Within HSE06, P on N's site in Si2CN4 [Aea2] (on the 8b site with 1 C neighbours at a mean 1.21 Å) (remark: this charge state isn't settled) is found to have a closest phosphorus–carbon distance, charge state +2 of 1.76 Å, a P off-site displacement, q = +2 of 1.44 Å, a closest phosphorus–carbon distance, charge state +1 of 1.68 Å, a P off-site displacement, q = +1 of 1.06 Å, a closest phosphorus–carbon distance, charge state 0 of 1.64 Å and a P off-site displacement, q = 0 of 0.94 Å.
The P(i) defect in 4H-SiC [P63mc] was studied in r²SCAN, where its closest phosphorus–carbon distance, charge state +3 equals 1.81 Å, its closest phosphorus–carbon distance, charge state +1 equals 1.78 Å and its closest phosphorus–carbon distance, charge state -1 equals 1.75 Å.